compound, symmetry, theory, remark, energy of mixing from Sr2ZnTeO6 and Ba2ZnTeO6 in the C2/m structure [meV/atom]
ZnSrBaTeO6, Cm, SevenNet-0 (machine-learned potential), doubtful: the cell and its end members may not have kept one structure, 13.19